At the PBEsol level, Ta4V3C7 in R-3m shows an elastic constant C33 of 561.9 GPa, an elastic constant C44 of 249.0 GPa and a Poisson's ratio (Hill average) of 0.227.